First-principles data

[PET-OMat-S (machine-learned potential)] RhNiPd4 (Amm2): lowest optical phonon frequency at Γ (imaginary shown as negative) = 60.13 cm^-1
[MACE-MPA-0 (machine-learned potential)] Pt4Cr (I4/m, No. 87) (remark: not the ground state): lowest optical phonon frequency at Γ (imaginary shown as negative) = 83.33 cm^-1
[HSE06] Mo2VSe2Te4 (P3m1), +2% biaxial strain in the (0001) plane, other dimensions held: maximum atom-resolved spin moment = 1.430 μB
[EAM (force field)] Ni3PtCo2 (P3m1, No. 156), biaxial ε∥ = -3.6%, (0001) plane: volume = 11 Å3/atom
[HSE06] SnMnF6 (P-1, No. 2): CBM effective mass = 0.59 m0
[HSE06] PdCaO3 (P63/mmc, No. 194), pressure: 8 GPa: CBM effective mass = 0.81 m0
[LDA] NbTa2Fe3 (P4/mmm) (remark: without LO-TO splitting): highest optical phonon frequency at Γ = 214 cm^-1
[PET-MAD-S 1.6 (machine-learned potential)] AuIn3Sb4 (P4/mmm, No. 123): polycrystalline shear modulus in the Voigt-Reuss-Hill approximation = 19.04 GPa, VRH-averaged elastic modulus E = 50.88 GPa, elastic constant C11 = 81.37 GPa, elastic constant C12 = 59.18 GPa, elastic constant C13 = 19.71 GPa, elastic constant C33 = 107.5 GPa
[r2SCAN] NiPt2PdGe2 (P3m1, No. 156), +3% strain applied along the [1-100] axis: volume = 15 Å3/atom
[PBEsol+U] VPO5 (P42/mbc), +2% uniaxial strain along [001]: CBM effective mass = 3.00 m0
[BLYP] Al3CoPtRu (P4mm, No. 99), biaxial ε∥ = +3%, (001) plane: near-Fermi-level density of states (DOS, window half-width ≈ 0.2 eV) = 0.318 states/eV per atom, DOS spin polarization near EF = 1.19 %, maximum atom-resolved spin moment = 0.384 μB
[HSE03] Bi2Sc6SbTe3 (C2/m, No. 12): computed band gap = 0.0 eV